{"formula": "CaZn2", "sg": "P6_3/mmc, no. 194", "case": "(0001)-oriented surface", "xc": "r2SCAN meta-GGA", "specific surface energy [J/m²]": 0.94}
{"formula": "Cs4ZnP2", "sg": "R-3m, no. 166", "case": "(10-17)-oriented surface", "xc": "r2SCAN meta-GGA", "specific surface energy [J/m²]": 0.22}
{"formula": "LiHgAsO4", "sg": "Cmcm, no. 63", "case": "(010)-oriented surface", "xc": "r2SCAN meta-GGA", "specific surface energy [J/m²]": 0.29}
{"formula": "Ti3NbPb2C2", "sg": "P3m1, no. 156", "case": "(0001)-oriented surface", "xc": "r2SCAN+rVV10", "specific surface energy [J/m²]": 1.64}
{"formula": "triclinic CuWO4", "sg": "P-1, no. 2", "case": "(101)-oriented surface", "xc": "r2SCAN+U+rVV10", "specific surface energy [J/m²]": 0.87}
{"formula": "Ba3MgSi2O8", "sg": "C2/c, no. 15", "case": "(001)-oriented surface", "xc": "r2SCAN meta-GGA", "specific surface energy [J/m²]": 0.90}
{"formula": "tetragonal Nb5Ge3", "case": "(211)-oriented surface", "xc": "r2SCAN meta-GGA", "specific surface energy [J/m²]": 2.09}
{"formula": "Ni2CuIn", "sg": "Fm-3m, no. 225", "case": "(110)-oriented surface, no spin", "xc": "r2SCAN meta-GGA", "specific surface energy [J/m²]": 1.47}
{"formula": "GeSb2Se4", "sg": "R3m", "case": "(11-20) surface", "xc": "r2SCAN+rVV10", "specific surface energy [J/m²]": 0.47}
{"formula": "Mg2FeIr5B2", "sg": "P4/mbm, no. 127", "case": "(100)-oriented surface", "xc": "r2SCAN meta-GGA", "specific surface energy [J/m²]": 2.38}
{"formula": "Ni8Ir2Ge", "sg": "C2/m, no. 12", "case": "(100)-oriented surface", "xc": "r2SCAN meta-GGA", "specific surface energy [J/m²]": 2.15}
{"formula": "NbRhGe", "sg": "Pnma, no. 62", "case": "(112)-oriented surface", "xc": "r2SCAN+rVV10", "specific surface energy [J/m²]": 2.34}